Calculated properties

[HSE06] zinc-blende Ge₀.₅Si₀.₅, Rh substituting for Ge (remark: not converged with the cell's size): emission FWHM at 300 K for hole capture in charge state -1 = 0.30 eV
[HSE06] α-Si3N4 (P31c), interstitial Ta (remark: a lower state may be missing; this method missed its lab check on levels): 300 K emission peak width (FWHM) for capture of a CBM electron by the +2 charge state = 0.53 eV
[HSE06] alpha-calcium fluoride, Y substituting for Ca (remark: this method missed its lab check on levels): emission FWHM at 300 K for hole capture in charge state 0 = 0.77 eV
[DD-RSH-CAM] 4H-silicon carbide, Fe interstitial defect (remark: a lower state may be missing; this method missed its lab check on levels): 300 K emission peak width (FWHM) for capture of a CBM electron by the +2 charge state = 0.46 eV
[DD-RSH-CAM] magnesium aluminate spinel (Fd3̄m), Mo substituting for Mg: emission FWHM at 300 K for hole capture in charge state +1 = 0.88 eV
[HSE06] cubic gallium arsenide, Au substituting for Ga: emission FWHM at 300 K for hole capture in charge state -2 = 0.20 eV
[HSE06] 2H-molybdenum disulfide, Rh substituting for Mo: 300 K emission peak width (FWHM) for capture of a CBM electron by the 0 charge state = 0.20 eV
[DD-RSH-CAM] sinoite (disilicon dinitride oxide), In substituting for Si (remark: a lower state may be missing; this method missed its lab check on levels): 300 K emission peak width (FWHM) for capture of a CBM electron by the 0 charge state = 0.82 eV
[HSE06] ordered PbZr₀.₅Ti₀.₅O₃ (R3m), La substituting for Pb, at the 3a Wyckoff position with 9 O nearest neighbours, average distance 2.77 Å (remark: a lower state may be missing; this method missed its lab check on levels): emission FWHM at 300 K for hole capture in charge state 0 = 0.60 eV
[HSE06] CuAu-I Ga₀.₅Al₀.₅As, Bi substituting for Al, ordered alloy: emission FWHM at 300 K for hole capture in charge state 0 = 0.20 eV
[DD-RSH-CAM] In4AsP3 (P-43m), interstitial W, an ordered alloy (remark: a lower state may be missing; this method missed its lab check on levels): emission FWHM at 300 K for hole capture in charge state +1 = 0.27 eV
[HSE06] zinc-blende aluminum antimonide, As substituting for Al: 300 K emission peak width (FWHM) for capture of a CBM electron by the +1 charge state = 0.20 eV
[HSE06] hexagonal cadmium sulfide, Mo substituting for Cd: emission FWHM at 300 K for hole capture in charge state +1 = 0.43 eV
[DD-RSH-CAM] cubic aluminum phosphide, Ru interstitial defect (remark: a lower state may be missing; this method missed its lab check on levels): emission FWHM at 300 K for hole capture in charge state 0 = 0.31 eV
[DD-RSH-CAM] InAl7N8 (Cm), Pb on In's site, an ordered alloy (remark: a charge may not be stable; this method missed its lab check on levels): emission FWHM at 300 K for hole capture in charge state 0 = 0.63 eV
[DD-RSH-CAM] wurtzite aluminum nitride, Er substituting for Al: 300 K emission peak width (FWHM) for capture of a CBM electron by the +1 charge state = 0.61 eV
[HSE06] silicon-I, substitutional F: 300 K emission peak width (FWHM) for capture of a CBM electron by the +1 charge state = 0.21 eV
[HSE06] wurtzite GaN (P63mc), B on N's site: emission FWHM at 300 K for hole capture in charge state -1 = 0.46 eV
[DD-RSH-CAM] sphalerite zinc telluride, Al interstitial defect (remark: a lower state may be missing; the guest may have taken a host atom's site; this method missed its lab check on levels): 300 K emission peak width (FWHM) for capture of a CBM electron by the +2 charge state = 0.32 eV
[HSE06] ordered Hf₀.₅Zr₀.₅O₂ (P2₁), N substituting for O, ordered alloy, lattice site 2a, coordination shell Zr ×2, Hf ×1, O ×1 at avg. 2.21 Å (remark: not checked against measurements): 300 K emission peak width (FWHM) for capture of a CBM electron by the 0 charge state = 0.68 eV
[HSE06] ceria (CeO2) (Fm-3m), Mo on Ce's site: emission FWHM at 300 K for hole capture in charge state +1 = 0.61 eV
[HSE06] alpha-germanium selenide (Pnma), Ni substituting for Ge (remark: this method missed its lab check on levels): 300 K emission peak width (FWHM) for capture of a CBM electron by the 0 charge state = 0.25 eV
[DD-RSH-CAM] cubic indium oxide, Ir substituting for In, at the 8a Wyckoff position with 6 O nearest neighbours, average distance 2.18 Å (remark: a lower state may be missing): 300 K emission peak width (FWHM) for capture of a CBM electron by the +2 charge state = 0.62 eV
[HSE06] zinc-blende ZnSe (F-43m), As on Se's site (remark: not checked against measurements): 300 K emission peak width (FWHM) for capture of a CBM electron by the 0 charge state = 0.34 eV
[DD-RSH-CAM] zinc-blende cadmium telluride (F4̄3m), vanadium substituting for Cd (remark: this method missed its lab check on levels): 300 K emission peak width (FWHM) for capture of a CBM electron by the +1 charge state = 0.31 eV
[HSE06] cubic yttrium oxide, Cl substituting for O (remark: a lower state may be missing; this method missed its lab check on levels): emission FWHM at 300 K for hole capture in charge state 0 = 0.67 eV
[HSE06] c-boron nitride, Mg substituting for B (remark: not checked against measurements): 300 K emission peak width (FWHM) for capture of a CBM electron by the 0 charge state = 0.57 eV
[DD-RSH-CAM] cubic diamond (carbon), substitutional Ru: emission FWHM at 300 K for hole capture in charge state -1 = 0.43 eV
[DD-RSH-CAM] t-zirconia, Ni substituting for Zr (remark: this method missed its lab check on levels): 300 K emission peak width (FWHM) for capture of a CBM electron by the -1 charge state = 0.80 eV
[HSE06] HfO₂ (hafnium oxide) (P4₂/nmc), Mo interstitial defect (remark: a lower state may be missing; this method missed its lab check on levels): 300 K emission peak width (FWHM) for capture of a CBM electron by the +3 charge state = 0.65 eV
[HSE06] cristobalite-like germanium diselenide (I4̄2d), La substituting for Ge (remark: a charge may not be stable; not checked against measurements): 300 K emission peak width (FWHM) for capture of a CBM electron by the 0 charge state = 0.50 eV
[DD-RSH-CAM] ZnInGaO4 (R3m), Sr on In's site (remark: a lower state may be missing; this method missed its lab check on levels): 300 K emission peak width (FWHM) for capture of a CBM electron by the 0 charge state = 0.65 eV